First-principles data

MoOCl4 adsorbed on a full inhibitor layer of acetic acid (bound by AcOH + OH* → C2H3O2* + H2O; 3.4 per nm²), less one molecule per cell, on amorphous SiO2 with 4.1 OH per nm² (1.45 nm² cell) was studied in optB88-vdW//r²SCAN+rVV10 (remark: not checked against measurements; one patch of a glass that a learned potential made; the slab has a lower form), where its molecular adsorption energy (negative if bound) equals -1.01 eV. ZrO₂:La,Al (P21/c monoclinic), La on 6.25% and Al on 6.25% of cation sites, compensating vacancies on 3.12% of O sites (unstressed, disorder represented by a single Zr₂₈La₂Al₂O₆₂ quasirandom cell) was studied in HSE06 on r²SCAN+rVV10 geometries (remark: not checked against measurements; the polar phase is strongly distorted), where its highest filled level relative to the polar Pca21 phase's (aligned at the anions) equals -0.01 eV and its lowest empty level relative to the polar Pca21 phase's (aligned at the anions) equals -0.05 eV. the gas-phase dissociative electron attachment e⁻ + PCl2(OEt) → PCl(OEt) + Cl⁻ was studied in PBE0-D3(BJ)//ωB97X-D3(BJ) (remark: not checked against measurements), where its thermochemical threshold energy at 0 K equals 0.02 eV. AlClF₂(ads) → AlClF(ads) + F(ads) on RhAl(110) with mixed Al/Rh termination was studied in rev-vdW-DF2 (remark: this method missed its lab check), where its activation barrier from the adsorbed reactant equals 0.64 eV and its energy of the transition state relative to the gas-phase reactant equals -1.39 eV. Within DFT-PBEsol, N-site Cl in WC-type tantalum nitride (remark: not checked against measurements) is found to have a change in formation energy at a hydrostatic volume change of -1.5% of 279 meV, a change in formation energy at a hydrostatic volume change of +1.5% of -273 meV, a change in formation energy at -2% biaxial strain in the (001) plane of 570 meV, a change in formation energy at +2% biaxial strain in the (001) plane of -574 meV, a change in formation energy at -1% strain under uniaxial stress along [100] of 109 meV and a change in formation energy at +1% strain under uniaxial stress along [100] of -92 meV. The reaction O-H* + SnI4 → O-SnI3* + HI (first ligand exchange) on hydroxylated rutile SnO₂(110) with 4.7 terminal OH and 4.7 bridging OH per nm² (A = 1.29 nm² per surface cell) was studied in HSE06-D3(BJ)//r²SCAN+rVV10 (remark: r2SCAN+rVV10 missed its lab check on barriers; a higher saddle may lie on the way; no saddle was found; other bonds change too; sensitive to the slab's thickness), where its activation barrier (from the adsorbed state) equals 1.12 eV. Within ωB97M-V without VV10//ωB97X-D3(BJ), gaseous Ge(SH)4 (name: tetrakis(sulfanyl)germane) is found to have a dipole moment of 0.01 D. RuF₃* on mixed Ru/Si-terminated RuSi(110) (CsCl structure) was studied in detailed balance with unit sticking on optB88-vdW//rev-vdW-DF2 (remark: the same calculation in rev-vdW-DF2 missed its lab check on binding energies), where its log10 of the desorption rate constant in s⁻¹ (200 °C) equals -21.7, its log10 of the desorption rate constant in s⁻¹ (300 °C) equals -14.6 and its log10 of the desorption rate constant in s⁻¹ (400 °C) equals -9.6. Within ωB97M-V//ωB97X-D3(BJ), the gas-phase dissociation Sc(OMe)2⁻ → Sc(OMe)⁻ + OCH3 (remark: not checked against measurements) is found to have a dissociation energy at 0 K of 4.73 eV. Within optB88-vdW//rev-vdW-DF2, the reaction CCHCHCHC(C)CC* → CCHCHCHCC* + C2* on Mo(321) (remark: not checked against measurements) is found to have a reaction energy (each species adsorbed separately) of -0.79 eV. The reaction O-H* + MoCl5 → O-MoCl4* + HCl at a full inhibitor layer of phenol (bound by phenol + OH* → C6H5O* + H2O; 3.6 per nm²) on amorphous Al2O3 with 7.2 OH per nm² (1.11 nm² cell, gas at 10 Pa) was studied in transition-state theory on rev-vdW-DF2//r²SCAN+rVV10 (remark: not checked against measurements; from a constrained structure, not a true saddle; one patch of a glass that a learned potential made; the slab has a lower form; with estimated vibrations), where its log10 of the rate constant of the reaction from the adsorbed state in s⁻¹ (400 °C) equals -6.3. Within transition-state theory on HSE06-D3(BJ)//r²SCAN+rVV10, the reaction [C5HF6O2]* + HfCp(NMe2)3 → NMe2* + [C5HF6O2]Hf(C5H5)(NMe2)2* (HfCp(NMe2)3 = (cyclopentadienyl)tris(dimethylamido)hafnium) at a full inhibitor layer of hexafluoroacetylacetone (enol) (bound by Hhfac + OH* → C5HO2F6* + H2O; 2.5 per nm²) on amorphous HfO2 with 6.7 OH per nm² (1.19 nm² cell, gas at 10 Pa) (remark: not checked against measurements; from a constrained structure, not a true saddle; one patch of a glass that a learned potential made; the final products' energy is unknown; with estimated vibrations) is found to have a log10 of the net rate per site in s⁻¹, ignoring competing reactions (150 °C) of -56.1, a log10 of the net rate per site in s⁻¹, ignoring competing reactions (250 °C) of -46.8 and a log10 of the net rate per site in s⁻¹, ignoring competing reactions (350 °C) of -40.4.